Simulation summary

CoPt3 in P4/mmm
functional: mTASK
density of states within about 0.2 eV of the Fermi level: 0.784 states/eV per atom
mean Fermi velocity: 5.158 10⁵ m/s
spin polarisation near the Fermi level: -50.22 %
largest spin moment on one atom: 2.346 μB
lab value: CoPt3 (L1_2 ordered, Pm-3m): ordered moment = 1.64 μB (for Co, bulk, chemically ordered, polarized neutron scattering)

GaLaPd2(11-20) in R-3m, t_film = 13.1 Å
functional: HSE06
density of states within about 0.2 eV of the Fermi level: 0.486 states/eV per atom

Cu7GaSi2 in I4/mmm
functional: r²SCAN
lattice constant a: 3.987 Å
lattice constant c: 16.51 Å

AlCu4Zn4 in I4/mmm, point defect Au_Zn, 1/12 substitution
functional: r²SCAN
lattice constant a: 7.870 Å
lattice constant c: 3.772 Å
mean distance from the doped site to its 12 nearest neighbours: 2.673 Å
change in volume per atom: 1.331 %

Ag8In3 in C2/m
functional: r²SCAN
formation energy: -0.05 eV per atom

AsPSr2Zn, (100) surface slab, thickness ≈ 14 Å, indices referred to the ordered cell
functional: r²SCAN
electron affinity: 2.37 eV

Cl9Cs4I3Pb4 in Pm
functional: GGA-PBEsol
volume: 35.7 Å³ per atom

BaLu2O4 in I4_1/amd, point defect P_O, 1/16 substitution
functional: GGA-PBEsol
substitution energy: 6.07 eV

Nb2Cr3Si in P63/mmc
functional: HSEsol
density of states within about 0.4 eV of the Fermi level: 0.319 states/eV per atom

Ag8Al in I4/mmm
functional: HSE06
density of states within about 0.4 eV of the Fermi level: 0.240 states/eV per atom

Au8Cu(001) in I4/mmm, t_film = 5.9 Å
functional: HSE06
calculated band gap: 0.00 eV

Cu4NiPt5(110) in P4/mmm, t_film = 5.8 Å
functional: r²SCAN
net magnetic moment: 0.21 μB per atom

antiferrodistortive strontium titanium trioxide, point defect Sr_Ti^{0}, 40-site supercell
functional: GGA-PBEsol
mean outward shift of the defect site's first shell of neighbours: 0.239 Å
largest shift of a host atom: 0.797 Å

Co3Ni2Pd in P3m1
functional: SOGGA
net magnetic moment: 1.12 μB per atom

PdSrTe in P-6m2
functional: GGA-PBEsol
elastic constant C33: 68.46 GPa
elastic constant C44: 25.47 GPa
Poisson's ratio (Hill average): 0.299
longitudinal speed of sound in a polycrystal: 3.757 km/s
transverse speed of sound in a polycrystal: 2.012 km/s
elastic Debye temperature: 226.8 K

PtSe2Te2Zr in P-3m1, point defect H_i^{0}, 24-site supercell
functional: HISS
density of states within about 0.4 eV of the Fermi level: 0.162 states/eV per atom

Ir4NbV3 in I4/mmm
functional: PET-OMAD-S (machine-learned potential)
volume: 14.0 Å³ per atom

EuIn4, (110) surface slab, around 9 angstroms thick, outermost indium swapped out for tin
functional: HSE06
work function: 3.80 eV

CoPtCuAl5 in P4mm, (110) surface, 8.0 Å film
functional: r2SCAN+rVV10
net magnetic moment: 0.10 μB per atom

Sc3Pd12Al in P4/mmm, neutral Al-on-Pd antisite (site 1 of 5), 32-atom cell
functional: r²SCAN
mean outward shift of the defect site's first shell of neighbours: -0.053 Å
largest shift of a host atom: 0.094 Å

LiMnPO4 in Cmcm, neutral P vacancy, 28-atom cell
functional: r2SCAN+rVV10
remark: not the ground state
net spin moment of the cell: 15 μB
largest spin moment on one atom: 3.325 μB

La3N2S in P-3m1
functional: GGA-PBEsol
calculated band gap: 0.00 eV

MgInSnBi, (110) film, about 7 Å thick (on the ordered crystal's own axes)
functional: GGA-PBEsol
work function: 4.09 eV

HfSnGeSiO8 in Imm2
functional: LDA
calculated band gap: 2.23 eV